Computed values

HgZn<sub>2</sub>O<sub>3</sub> (mercury zinc oxide) (P2<sub>1</sub>); r2SCAN+rVV10; magnetization M 0.00 Bohr magnetons per atom
MgAl2S4 (Fd-3m); r2SCAN; shear modulus of elasticity 40 GPa; Young's modulus E 103 GPa